DFT results

Formula  Symmetry  Theory  Result
Sc4PdAl3  P4/mmm  r2SCAN  unscreened plasma energy of free electrons 3.32 eV; least unscreened plasma energy over polarisations 2.44 eV; lowest plasmon 13.88 eV; plasmonic quality −ε1/ε2 at 633 nm 0.15; sunlight absorbed by an opaque piece 43 %; daylight through a 10 nm film 22 %
Sr2MgZn6  P-3m1, #164  r2SCAN  unscreened plasma energy of free electrons 5.05 eV; least unscreened plasma energy over polarisations 4.45 eV; lowest plasmon 10.65 eV; plasmonic quality −ε1/ε2 at 633 nm 1.4; sunlight absorbed by an opaque piece 23 %; daylight through a 10 nm film 31 %
Ag2Zn8Al3  P2/m  r2SCAN  unscreened plasma energy of free electrons 6.48 eV; least unscreened plasma energy over polarisations 5.21 eV; lowest plasmon 12.14 eV; plasmonic quality −ε1/ε2 at 633 nm 0.83; sunlight absorbed by an opaque piece 20 %; daylight through a 10 nm film 13 %
YCu2AlSi  I4mm, #107  r2SCAN  unscreened plasma energy of free electrons 5.87 eV; least unscreened plasma energy over polarisations 5.43 eV; lowest plasmon 14.89 eV; plasmonic quality −ε1/ε2 at 633 nm 0.06; sunlight absorbed by an opaque piece 42 %; daylight through a 10 nm film 34 %
RhPd2Pt  P63/mmc  r2SCAN  unscreened plasma energy of free electrons 6.10 eV; least unscreened plasma energy over polarisations 3.83 eV; plasmonic quality −ε1/ε2 at 633 nm 1.0; sunlight absorbed by an opaque piece 21 %; daylight through a 10 nm film 18 %; width of hyperbolic range 0.00 eV
Ti3SiCN  P-3m1, #164  r2SCAN  unscreened plasma energy of free electrons 3.26 eV; least unscreened plasma energy over polarisations 2.59 eV; lowest plasmon 16.99 eV; plasmonic quality −ε1/ε2 at 633 nm 0.18; sunlight absorbed by an opaque piece 41 %; daylight through a 10 nm film 25 %
Au8In  I4/mmm  r2SCAN  unscreened plasma energy of free electrons 7.88 eV; least unscreened plasma energy over polarisations 7.73 eV; plasmonic quality −ε1/ε2 at 633 nm 3.4; sunlight absorbed by an opaque piece 20 %; daylight through a 10 nm film 51 %; width of hyperbolic range 0.00 eV
Ir2InB  Imm2  r2SCAN  unscreened plasma energy of free electrons 4.68 eV; least unscreened plasma energy over polarisations 3.60 eV; lowest plasmon 21.28 eV; sunlight absorbed by an opaque piece 46 %; daylight through a 10 nm film 23 %; width of hyperbolic range 0.05 eV
NbMoSi  P-62m, #189  r2SCAN  unscreened plasma energy of free electrons 2.33 eV; least unscreened plasma energy over polarisations 1.88 eV; lowest plasmon 21.87 eV; sunlight absorbed by an opaque piece 43 %; daylight through a 10 nm film 13 %; width of hyperbolic range 0.00 eV
LaMg4Ag5  P4/mmm, #123  r2SCAN  unscreened plasma energy of free electrons 6.11 eV; least unscreened plasma energy over polarisations 4.91 eV; lowest plasmon 9.03 eV; plasmonic quality −ε1/ε2 at 633 nm 0.86; sunlight absorbed by an opaque piece 22 %; daylight through a 10 nm film 25 %
La4CO3  Cmmm, #65  r2SCAN  unscreened plasma energy of free electrons 4.70 eV; least unscreened plasma energy over polarisations 4.63 eV; lowest plasmon 12.10 eV; sunlight absorbed by an opaque piece 51 %; daylight through a 10 nm film 67 %; width of hyperbolic range 0.00 eV
AgZn2In  Cm  r2SCAN  unscreened plasma energy of free electrons 8.51 eV; least unscreened plasma energy over polarisations 6.74 eV; lowest plasmon 10.56 eV; plasmonic quality −ε1/ε2 at 633 nm 0.97; sunlight absorbed by an opaque piece 19 %; daylight through a 10 nm film 16 %
TaNb5Ru2  I4/mmm  r2SCAN  unscreened plasma energy of free electrons 5.82 eV; least unscreened plasma energy over polarisations 5.59 eV; lowest plasmon 13.77 eV; plasmonic quality −ε1/ε2 at 633 nm 0.23; sunlight absorbed by an opaque piece 31 %; daylight through a 10 nm film 11 %
Pd8Bi  I4/mmm, #139  r2SCAN  unscreened plasma energy of free electrons 4.55 eV; least unscreened plasma energy over polarisations 4.49 eV; plasmonic quality −ε1/ε2 at 633 nm 0.65; sunlight absorbed by an opaque piece 31 %; daylight through a 10 nm film 23 %; width of hyperbolic range 0.00 eV
MoPt2Ag  P4/mmm  r2SCAN  unscreened plasma energy of free electrons 5.97 eV; least unscreened plasma energy over polarisations 5.57 eV; plasmonic quality −ε1/ε2 at 633 nm 0.11; sunlight absorbed by an opaque piece 33 %; daylight through a 10 nm film 15 %; width of hyperbolic range 0.00 eV
Sc4ZnIn3  P4/mmm, #123  r2SCAN  unscreened plasma energy of free electrons 3.14 eV; least unscreened plasma energy over polarisations 1.66 eV; lowest plasmon 12.97 eV; plasmonic quality −ε1/ε2 at 633 nm 0.01; sunlight absorbed by an opaque piece 45 %; daylight through a 10 nm film 25 %